{"formula": "diamond-cubic Ge", "case": "germanium vacancy neighboring hydrogen at an interstitial site, expt. lattice, Q = -3", "xc": "r2SCAN", "average Bader charge of 2 Ge atoms 4.4 Å from the defect center [e]": -0.04}